HSE06 gives Sr substituting for Ba (6-fold site) in Ba3MoO6 (P21/c) (1 in 12) a calculated maximum gap around the Fermi energy of 3.507 eV and a calculated gap between the highest occupied and lowest unoccupied levels of 3.507 eV.

HISS gives S substituting for Se in Sb3Se2 (R-3m) (1 in 14) a DOS within ~0.4 eV of EF of 0.429 states/eV per atom.

vdW-DF3-opt2 gives CoMo2Rh (P4/mmm, no. 123) a DOS within ~0.4 eV of EF of 0.750 states/eV per atom.

HSE12s gives an Au2MgY(110) slab (P4/mmm, no. 123) (t_film = 4.8 Å) (remark: doubtful: it includes the strain energy of another functional's geometry) a surface energy σ of 0.88 J/m².